Compound & Space group & Method & Result \\
\hline
CoAl32N31 & P-43m & r²SCAN & density 3.31 g/cm³; energy above competing phases 136 meV/atom; cohesive energy 5.65 eV/atom \\
Bi4InSe7 & P-3m1 & rev-vdW-DF2 & net moment 0.00 μB/atom \\
Ca3Sc4O9 & Amm2 & r²SCAN & density 3.80 g/cm³; energy above competing phases 30 meV/atom; cohesive energy 6.60 eV/atom \\
Cs4Li3TaAs4 & I-42m & HSE & computed least direct gap 2.26 eV; computed band gap with spin-orbit coupling 1.76 eV \\